CrNiSi$_{4}$Sm$_{2}$ (Pmmn), (112) surface plane by r²SCAN => vacuum work function 3.78 eV
ErCrCoSi2 (P4/nmm), (111) surface by r²SCAN => vacuum work function 4.30 eV
cubic perovskite strontium cobaltite, (211) surface plane by r²SCAN => vacuum work function 5.65 eV
AlCTi$_{2}$ MAX phase, (10-10) surface plane by r²SCAN => vacuum work function 4.06 eV